Computed values

MgZn5S3Te3 (P3m1), +1.5% uniaxial strain along [11-20] | DFT-PBEsol | hole eff. mass (directional harmonic avg.): 0.242 m0 | strain energy per atom: 1.041 meV atom⁻¹ | σ (uniaxial, tension positive): 0.996 GPa
tetragonal La₂AsN (P4/mmm), ε_[110] = +1.2%, uniaxial | r²SCAN+D3(BJ) | strain energy per atom: 1.791 meV atom⁻¹ | σ (uniaxial, tension positive): 1.986 GPa
monoclinic La₄SiGeBr₄ (P2/m) | r²SCAN+D3(BJ) | volume per atom: 33.4 Å3/atom
tetragonal AgAlSnTe₄ (I-4) | DFT (r2SCAN) | a-axis lattice constant: 6.326 angstrom | unit cell dimension c: 11.88 angstrom | mass per unit volume: 5.339 g/cc | average distance from each atom to its closest neighbor: 2.685 angstrom
monoclinic Ca₅Au₂ (C2/c), uniaxial ε_[010] = -3.6%, ε⊥ = 0 | DFT (r2SCAN) | average distance from each atom to its closest neighbor: 2.993 angstrom | shortest Au nearest-neighbour distance: 2.965 angstrom | longest center-to-vertex distance in the Au coordination polyhedron: 3.620 angstrom
monoclinic Rh₃PtCu₄ (P2/m), 12 GPa | hybrid DFT (HSE06) | DOS within ~0.2 eV of EF: 0.354 states/eV per atom
cubic TiIrCuIn (F-43m), (111)-plane biaxial strain: -0.8% | MACE-MPA-0 (machine-learned potential) | volume per atom: 15.7 Å3/atom
rhombohedral FeHfF₆ (R-3) | vdW-DF-cx | magnetic moment: 0.50 Bohr magnetons per atom
FeCuAs2O6 (R3) | PET-OMat-S (machine-learned potential) (remark: without LO-TO splitting) | highest phonon wavenumber at q = 0 (without LO–TO splitting): 686 1/cm
hexagonal MnB₂ (P6/mmm), ε_[0001] = +1.2%, uniaxial | rVV10+SOC | theoretical bandgap: 0.00 eV [measured: unstrained MnB2 (P6/mmm): band gap 0 eV (a metal, no gap)]
MgAgHg2Te4 (Ama2) | DFT (r2SCAN) | K0: 40 GPa
hexagonal Hf₄NiGaN₂ (P-6m2), lattice parameters set to Hf₄ZnGaN₂ values | PBEsol+DMFT | largest persistent d-electron local moment in the paramagnet: 0.091 μB | maximum instantaneous local moment of a d shell: 1.051 μB | m*/m_band: 1.086